Ti2FePt9 (P4/mmm) was studied in GGA-PBEsol (remark: not the ground state), where its V/N equals 14.7 A^3/atom.